{"compound": "β-trisilicon tetranitride", "space_group": "P6₃/m", "system": "B–P defect pair (B_{Si}–P_{Si}), charge -1, spin 1/2, about C1 symmetry, nucleus: B with 4 N at 1.59 to 1.61 Å, part of the defect, 3.04 Å from the atom with the most spin", "method": "HSE06 hybrid DFT", "remark": "this charge is never the stable one; in a test radical the isotropic part was over 25% off the all-electron value", "isotropic hyperfine parameter a for ¹¹B [MHz]": 64.7, "b(¹¹B) (A∥ = a + 2b) [MHz]": 5.86}
{"compound": "c-boron nitride", "system": "native B interstitial, charge 0, spin 1/2, about C2v symmetry, nucleus: B with 1 N at 1.28 Å and 2 B at 1.55 Å, part of the defect, 1.28 Å from the atom with the most spin", "method": "HSE06 hybrid DFT", "remark": "in a test radical the isotropic part was over 25% off the all-electron value", "isotropic hyperfine parameter a for ¹¹B [MHz]": -47.3, "b(¹¹B) (A∥ = a + 2b) [MHz]": 17.2}
{"compound": "Si (elemental silicon)", "system": "Au–B defect pair (Au_{Si}–B_{Si}), charge 0, spin 1, about C1 symmetry, nucleus: B with 3 Si at 2.05 to 2.06 Å and 1 Au at 2.27 Å, part of the defect and with the most spin", "method": "HSE06 hybrid DFT", "remark": "the ground state is unsure; in a test radical the isotropic part was over 25% off the all-electron value", "isotropic hyperfine parameter a for ¹¹B [MHz]": 11.9, "b(¹¹B) (A∥ = a + 2b) [MHz]": 9.11}
{"compound": "4H-carborundum", "space_group": "P6₃mc", "system": "B–O defect pair (B_{C}–Oᵢ), 4H polytype, charge 0, spin 1/2, on the hexagonal site of C, about Cs symmetry, nucleus: B with 1 O at 1.40 Å and 3 Si at 1.89 to 2.09 Å, part of the defect and with the most spin", "method": "r2SCAN on HSE06 geometries", "remark": "this charge is never the stable one; in a test radical the isotropic part was over 25% off the all-electron value", "isotropic hyperfine parameter a for ¹¹B [MHz]": 50.9, "b(¹¹B) (A∥ = a + 2b) [MHz]": 31.3}